Calculated properties

* ZnGa(CN2)N (space group P-421m): HSE06+D3 computed E_g 3.35 eV
* FePd2Se2 (space group Ibam): OFR2 theoretical density 9.00 g/cm3, total density of states (TDOS) at E_F 0.22 per eV per atom
* Tm5ZrMnCo9Si2 (space group P3m1): r2SCAN meta-GGA E_f -0.34 eV/atom
* Nb6Mn6Ge4BAs (space group P-62m), double counting: fixed, bands: r2scan, kelvin: 600: r2SCAN+DMFT at 600 K with a fixed double counting magnetic-ion PDOS normalized to the total DOS at the poorer DMFT gap edge (0 when the gap is absent or determined by a wide band) 0.00 %
* K2Ru2O3(PO4)2 (space group R32): HSE06 hybrid DFT computed E_g 2.17 eV
* Sn2GeAs4 (space group P3m1): r2SCAN+rVV10 E_f 0.05 eV/atom
* Ni2O3 (space group Fdd2): HSE06 hybrid DFT V/N 8.8 Å³ per atom
* Nb3C3Sb (space group P4mm): r2SCAN meta-GGA V/N 13.4 Å³ per atom
* spinel Co3O4: r2SCAN+U E_f -1.31 eV/atom; vs lab value: formation enthalpy = -854 kJ/mol, or -1.26 eV/atom (298 K)
* (20-1)-oriented Zr4PtSi4 surface (space group C2/m): r2SCAN meta-GGA γ_surf 1.94 J/m²
* SrZrNSF (space group P4/nmm): HSE06 hybrid DFT computed E_g^dir 2.46 eV, computed band-gap energy (incl. SOC) 2.42 eV
* NaGaCr2O4 (space group I-42m): r2SCAN+U net magnetization 0.00 μ_B/atom
* AgMnSbO4F2 (space group P21/c): r2SCAN+U+rVV10 computed E_g^dir 1.42 eV
* (211)-oriented Fe6CoPt surface (space group Pm-3): r2SCAN meta-GGA E_vac − E_F 4.30 eV
* MnIr4Ga (space group P-6m2): r2SCAN meta-GGA V/N 14.1 Å³ per atom
* Li3MnAl2NbO7 (space group P3m1): r2SCAN+U, by a search for non-collinear orders M_tot (noncollinear) 0.00 μB per formula unit
* Ca3CuNi2N3 (space group Cccm): DFT (PBEsol) V/N 14.5 Å³ per atom
* NaSr3Ti2V2N8 (space group P4mm), double counting: following, bands: pbesol, kelvin: 600: PBEsol+DMFT at 600 K, paramagnetic E_g (DMFT, paramagnetic) 0.0 eV, DFT+DMFT mass enhancement factor 1.74, DMFT Sommerfeld coefficient per mole of formula units 12.7 mJ/(mol K²), largest long-time local moment (z component, paramagnetic DMFT) 0.50 Bohr magnetons, largest instantaneous local magnetic moment along one axis from DMFT 1.67 Bohr magnetons
* Mg2Ta9Be36C28 (space group P4/mmm): r2SCAN meta-GGA net magnetization 0.00 μ_B/atom
* Ca2Ga2TaN5 (space group Cmc21), no spin: r2SCAN meta-GGA E_f -1.07 eV/atom
* IrWO5 (space group Pmmm): r2SCAN+rVV10 E_f -1.47 eV/atom
* GeSi2Se6 (space group I-42d): r2SCAN+rVV10 E_f -0.44 eV/atom
* MgAl2O4 (space group I-4): r2SCAN meta-GGA net magnetization 0.00 μ_B/atom
* Ca2NiMoO6 (space group P21/c): r2SCAN+U theoretical density 4.82 g/cm3, E_compound − E_competing phases 12 meV atom⁻¹